Simulation summary

Sr2BiFeO6 in C2/m
functional: r²SCAN+U
volume: 13.2 Å³/atom

NaLiSnSe2 in Pmn21
functional: HSEsol
theoretical least direct gap: 0.68 eV
density: 4.52 g/cm³